Computed values

compound; space group; case; functional; result
CrMnNb2; Fm-3m; -; HSE06 hybrid DFT; wavenumber of the lowest-lying optical phonon at the Brillouin zone centre (negative if imaginary) 239.3 cm-1
CaLaPS; R-3m; -; DFT (PBEsol); wavenumber of the lowest-lying optical phonon at the Brillouin zone centre (negative if imaginary) 68.20 cm-1
BiCsKLaTe4; P2/m; -; PET-OMat-S+D3(BJ) (machine-learned potential); wavenumber of the lowest-lying optical phonon at the Brillouin zone centre (negative if imaginary) 28.63 cm-1
AgInSe2 (AISe); P3m1; -; r2SCAN meta-GGA; wavenumber of the lowest-lying optical phonon at the Brillouin zone centre (negative if imaginary) 26.59 cm-1
Ta3V4; I4/mmm; -; MACE-MPA-0 (machine-learned potential); wavenumber of the lowest-lying optical phonon at the Brillouin zone centre (negative if imaginary) 41.23 cm-1
AgCo7Ta4; R-3m; -; MACE-MPA-0 (machine-learned potential); wavenumber of the lowest-lying optical phonon at the Brillouin zone centre (negative if imaginary) 44.35 cm-1
CrMo5Ta6; Immm; -; DFT (PBEsol); wavenumber of the lowest-lying optical phonon at the Brillouin zone centre (negative if imaginary) 114.2 cm-1
ordered CdS0.5Se0.5; -; 2D form; PET-OMat-S (machine-learned potential); wavenumber of the lowest-lying optical phonon at the Brillouin zone centre (negative if imaginary) 51.85 cm-1
Br2Fr3H; P-3m1; -; DFT (PBEsol); "wavenumber of the lowest-lying optical phonon at the Brillouin zone centre (negative if imaginary) 26.66 cm-1; average electronic part of the relative permittivity 2.985; directionally averaged long-wavelength refractive index 1.728; birefringence (ne − no) 0.010"
C6Mo2Si3V; P3m1; -; MACE-MPA-0 (machine-learned potential); wavenumber of the lowest-lying optical phonon at the Brillouin zone centre (negative if imaginary) -55.71 cm-1
AlCuIrNi; Pmmm; -; HSE06 hybrid DFT; wavenumber of the lowest-lying optical phonon at the Brillouin zone centre (negative if imaginary) 88.28 cm-1
Ba2BiPd4Sn3; P-4m2; -; PET-OMat-S (machine-learned potential); wavenumber of the lowest-lying optical phonon at the Brillouin zone centre (negative if imaginary) -34.52 cm-1
InNb3Ru4; R-3m; -; DFT (PBEsol); wavenumber of the lowest-lying optical phonon at the Brillouin zone centre (negative if imaginary) 91.63 cm-1
AuLa3N3; P4/mmm; -; MACE-MPA-0 (machine-learned potential); wavenumber of the lowest-lying optical phonon at the Brillouin zone centre (negative if imaginary) 49.95 cm-1
PtCo3Pd; Imm2; -; MACE-MPA-0 (machine-learned potential); wavenumber of the lowest-lying optical phonon at the Brillouin zone centre (negative if imaginary) 83.70 cm-1
Ca2AgGe2; C2/m; -; MACE-MPA-0 (machine-learned potential); wavenumber of the lowest-lying optical phonon at the Brillouin zone centre (negative if imaginary) 51.10 cm-1
FeH6Pb2; Fm-3m; -; DFT (PBEsol); "wavenumber of the lowest-lying optical phonon at the Brillouin zone centre (negative if imaginary) 69.53 cm-1; strong-absorption onset (α = 10 μm⁻¹) 2.243 eV; reflectivity at 589 nm 34.15 %; n(589 nm) 3.772; optical extinction coefficient at a wavelength of 589 nm 0.375; n(193 nm) 1.110"
CH4N2O; P21212; external pressure of 2 GPa; PBEsol+D3; wavenumber of the lowest-lying optical phonon at the Brillouin zone centre (negative if imaginary) 33.49 cm-1
C16H22Br6F2N2Si; P-1; -; rVV10; wavenumber of the lowest-lying optical phonon at the Brillouin zone centre (negative if imaginary) 23.18 cm-1
ordered Ba0.5Ca0.5Ta0.5Nb0.5O3; F-43m; -; DFT (PBEsol); wavenumber of the lowest-lying optical phonon at the Brillouin zone centre (negative if imaginary) -94.79 cm-1
Ag3HfNaO4; P-43m; -; MACE-MPA-0 (machine-learned potential); wavenumber of the lowest-lying optical phonon at the Brillouin zone centre (negative if imaginary) -54.15 cm-1
Zn7S2Te5; R3m; -; MACE-MPA-0 (machine-learned potential); wavenumber of the lowest-lying optical phonon at the Brillouin zone centre (negative if imaginary) 23.51 cm-1
C20H28I2O4; P21/c; -; rVV10; wavenumber of the lowest-lying optical phonon at the Brillouin zone centre (negative if imaginary) 20.68 cm-1
C23H11F5Te2S2; P-1; -; r2SCAN+D3(BJ); wavenumber of the lowest-lying optical phonon at the Brillouin zone centre (negative if imaginary) 29.39 cm-1